At the SOGGA level, neutral V_Te (site 4 of 4) in Zr3TiTe8 (C2/m) (24-atom simulation cell) shows a density of states within about 0.4 eV of the Fermi level of 0.539 states/eV per atom.
According to rMS-RPBEl, Pb_Sn (next to 6 Se) in TaSn2SSe5 (P3m1) (1 in every 8 substituted) has a density of states within about 0.4 eV of the Fermi level of 0.251 states/eV per atom.
At the rMS-RPBEl level, BiP (P2/m) shows a density of states within about 0.4 eV of the Fermi level of 0.165 states/eV per atom.
At the PBEsol level, neutral V_Ti in TiTaNi2Si2 (Amm2) (24-atom simulation cell) shows a density of states within about 0.4 eV of the Fermi level of 0.697 states/eV per atom.
At the PBEsol level, Sc substituting for Nb in NbRh (P4/mmm) (1 in 16) shows a density of states within about 0.4 eV of the Fermi level of 0.851 states/eV per atom.
According to HSE06, TaNbSi3C5 (P3m1) has a density of states within about 0.4 eV of the Fermi level of 0.241 states/eV per atom.
According to AM05, Ag_Ti in L12 TiIr3 (1 in every 8 substituted) has a density of states within about 0.4 eV of the Fermi level of 0.839 states/eV per atom.
At the HISS level, Ta5Mo3 (I4mm) shows a density of states within about 0.4 eV of the Fermi level of 0.718 states/eV per atom.